Computed values

Compound  Space group  experiment  Method  Result
monoclinic CuO  C2/c  density 6.509 g/cm³ (tenorite, 299 K, X-ray density)  r2SCAN+U+rVV10  D_calc 6.42 g/cm3
Ti₃Au₂C₂  P6₃mc  -  r²SCAN  D_calc 9.91 g/cm3; signed distance to the hull of all other phases (positive above) -4 meV atom⁻¹; E_coh per atom 5.94 eV/atom; density of states at the Fermi level 0.49 per eV per atom
Sc5Ir2O12  C2/m  -  r²SCAN  D_calc 6.19 g/cm3; E_coh per atom 6.34 eV/atom; density of states at the Fermi level 0.221 per eV per atom
NaLiBe3O4  I4/m  -  r²SCAN  D_calc 2.84 g/cm3; signed distance to the hull of all other phases (positive above) 9 meV atom⁻¹; E_coh per atom 5.40 eV/atom
SmCoGa5  P4/mmm  -  r²SCAN  D_calc 7.62 g/cm3; signed distance to the hull of all other phases (positive above) 6 meV atom⁻¹; density of states at the Fermi level 0.26 per eV per atom
ThRu2Si  Cmcm  -  r2SCAN+rVV10  D_calc 10.41 g/cm3; signed distance to the hull of all other phases (positive above) 14 meV atom⁻¹; E_coh per atom 6.84 eV/atom; density of states at the Fermi level 0.30 per eV per atom
Sr₂Pt₈As  Amm2  -  r²SCAN  D_calc 14.35 g/cm3; signed distance to the hull of all other phases (positive above) -21 meV atom⁻¹; E_coh per atom 5.43 eV/atom; density of states at the Fermi level 0.46 per eV per atom
ScTi₆N₉  R3̄  -  r²SCAN  D_calc 4.29 g/cm3; signed distance to the hull of all other phases (positive above) 84 meV atom⁻¹; E_coh per atom 6.38 eV/atom